Simulation summary

a free-standing α-Al2O3(01-12) slab (corundum, R-3c) with 8 cation layers (indexed on a 4.8 × 4.8 × 13.0 Å cell, with 1 NH3 taken up on each face per 24 Å² cell) was studied in r2SCAN+rVV10 (remark: not checked against measurements), where its layer-averaged cation Bader charge (cation layer 1 from the surface, mean of top and bottom) equals 2.50 e, its layer-averaged cation Bader charge (cation layer 2 from the surface, mean of top and bottom) equals 2.51 e, its layer-averaged cation Bader charge (cation layer 3 from the surface, mean of top and bottom) equals 2.52 e and its layer-averaged cation Bader charge (cation layer 4 from the surface, mean of top and bottom) equals 2.52 e.
a free-standing (011) film of 3 cation layers cut from antipolar orthorhombic (Pbca) ZrO2 (indexed on a 10.1 × 5.3 × 5.1 Å cell, bare) was studied in r2SCAN+rVV10 (remark: not checked against measurements; the film left that phase as it relaxed, and what it became depends on the search), where its layer-averaged cation Bader charge (cation layer 1 from the surface, mean of top and bottom) equals 2.61 e and its layer-averaged cation Bader charge (cation layer 2 from the surface, mean of top and bottom) equals 2.59 e.